First-principles data

PBEsol on r2SCAN geometries gives K on W's site in W2C (P-31m) (rich limits set by the pure elements or spontaneous vacancies, ignoring other compounds) (remark: not checked against measurements) a heat of solution of bulk potassium at the W-rich limit of 5.42 eV and a heat of solution of bulk potassium at the C-rich limit of 5.31 eV.